Calculated properties

half-Heusler TmNiBi by r2SCAN -> formation energy from the elements -0.75 eV atom⁻¹